First-principles data

Formula & Theory & Mo–Cl distance in the transition state, breaking bond [Å] & Modulus of the imaginary harmonic frequency of the transition structure on a rigid slab [cm⁻¹] & Bader charge on the adsorbate in the transition state (net) [e] & Zero-point vibrational energy correction to the forward reaction barrier [eV] \\
\hline
the reaction MoOCl2* → MoOCl* + Cl* on Mo(111) & rev-vdW-DF2 & 2.92 & 72 & -1.45 & -0.02 \\
the reaction Mo(NH3)Cl4* → Mo(NH3)Cl3* + Cl* on Mo/N-terminated β-Mo2N(001) & rev-vdW-DF2 & 2.93 & 108 & -1.27 & -0.02 \\
reaction MoCl* → Mo* + Cl* on Mo/Si-terminated tetragonal MoSi2(110) & rev-vdW-DF2 & 3.49 & 25 & -0.64 & -0.01 \\